Computed values

At the rev-vdW-DF2 level, CHCHCHCHCH adsorbed on Rh(111) precovered with 9.9 O per nm² (1.01 nm² cell) (remark: the layer rearranges into a higher form than its reference, and a lower one may exist; the search may have missed a lower arrangement of the layer) shows a q_Bader(ads) of -0.06 e, a change in surface work function after adsorption of -1.22 eV and a wavenumber of the stiffest harmonic adsorbate mode of 3096 cm^-1.

According to ωB97M-V/SMD//B3LYP-D4, the intermediate in the aqueous cleavage of the Ga-P bond of Ga(OH)2(H2O)-PH2 (a cluster model of GaP) by water (6 further explicit waters, in pure water, hydrolysis; at this point: with the bond whole and no new group other than water on the metal) has a Ga-P Wiberg bond order (bond to the leaving group) of 0.68, a partial charge on the central Ga from IAO population analysis of 1.19 e and an IAO charge q(P) of the leaving atom of 0.32 e.

At the RPBE at r²SCAN's lattice level, hydrogen at an interstitial site paired with a nitrogen dopant on an oxygen site in HfO₂ (hafnium oxide) in Pca2₁, no. 29 (charge 0, at a 3-fold site of O, C1 symmetry, local vibrational mode: the 3rd highest of 3, a bend or wag of H across its bond to N) (remark: may lie within the host's longitudinal optical band) shows a mode frequency (harmonic) of 807 cm^-1.

At the PBEsol level, Lu-substituted wurtzite AlN (33.3% cation-site substitution) ((0001)-oriented film at +3% biaxial strain, single Al₃₂Lu₁₆N₄₈ special quasirandom structure) (remark: not checked against measurements) shows a basal-plane static dielectric constant at fixed strain of 10.41 and a static dielectric tensor component ε_33 at fixed strain of 15.41.